First-principles data

When Mg6Au10Zn (space group P-31m) is calculated with DFT-r2SCAN, the number of 5d electrons per gold atom in filled states is 9.8, the gold 5d band centre (filled states only, Fermi level at zero) is -4.84 eV, the number of 3d electrons per zinc atom in filled states is 10 and the zinc 3d band centre (filled states only, Fermi level at zero) is -7.48 eV.

When BaPdPt2Ga4 (space group R-3m) is calculated with DFT-r2SCAN, the hyperbolic bandwidth is 0.00 eV and the average imaginary part of the interband relative permittivity (800–2500 nm) is 36.

We ran r2SCAN+rVV10 on NaLiPbCl4 (space group Imma) and found that its E_form is -1.79 eV atom⁻¹.

When MgAg2Au8 (space group C2/m) is calculated with DFT-r2SCAN, the plasma frequency ω_p is 6.94 eV, the v_F,rms is 11.4 ×10⁵ m/s, the resistivity–mean free path product (ρλ) is 12.1 ×10⁻¹⁶ Ω m², the minimum plasma frequency is 6.61 eV, the ω_p,max is 7.12 eV and the product of bulk resistivity and mean free path (ρ_0λ) along the optimal axis is 11.6 ×10⁻¹⁶ Ω m².

When Ca2GeTe4 (space group Pnma) is calculated with r2SCAN+rVV10, the calculated lowest direct bandgap is 1.16 eV and the calculated E_g (with SOC) is 0.82 eV.

When CaCuScS3 (space group P2_1/m) is calculated with DFT-r2SCAN, the avg. Bader charge (Ca) is 1.54 e, the avg. Bader charge (Cu) is 0.39 e, the avg. Bader charge (Sc) is 1.86 e and the avg. Bader charge (S) is -1.26 e.

When Tl2HgSnSe4 (space group I-42m) is calculated with r2SCAN+rVV10, the second-order elastic constant C11 is 47.6 GPa, the second-order elastic constant C12 is 20.4 GPa, the second-order elastic constant C13 is 19.0 GPa, the second-order elastic constant C33 is 72.6 GPa, the second-order elastic constant C44 is 13.0 GPa and the second-order elastic constant C66 is 13.0 GPa.

When NbRuTe2 (space group P2_1/c) is calculated with r2SCAN+rVV10, the worst-axis ρ_0λ is 54.2 ×10⁻¹⁶ Ω m².